According to r2SCAN, ordered CdSe0.5Te0.5 [R-3m, #166] has a density of states N(E) averaged over approximately E_F ± 0.2 eV of 0.221 states/eV per atom and an average Fermi velocity of 4.420 10⁵ m/s.